[one-shot HSE06 on r2SCAN+rVV10 orbitals and geometries] slab model of the orthorhombic Pca21 HfO2 (111) surface (free-standing, 5 cation layers), polar axis ∥ c, double-sided HF adsorption at 1 per 45 Å² per face (remark: not checked against measurements; sensitive to the arrangement of H; the k-mesh can miss a band edge): ionization potential (IP) on the positive-polarization side = 6.30 eV, ionisation energy at the polarisation's negative face = 8.49 eV, electron affinity of the positive polar surface = 2.00 eV, EA of the negatively polarized surface = 4.19 eV, calculated band gap (counting any surface states) = 4.30 eV
[r2SCAN+rVV10] slab model of the tetragonal Hf0.5Zr0.5O2 (112) surface (P42/nmc, free-standing, 8 cation layers), 3.6 × 3.6 × 5.2 Å cell setting, Hf/Zr ordered in alternate layers, substitutional NH on 1 O site(s) per 37 Å² of each surface (remark: the same calculation in HSE06 missed its lab check; it may have no barrier to the lower form; sensitive to the arrangement of H; only metastable; the k-mesh can miss a band edge): ionisation energy from the bulk band edge (face with the higher vacuum level) = 7.24 eV, ionisation potential from the bulk valence band maximum at the lower-vacuum-level face = 6.54 eV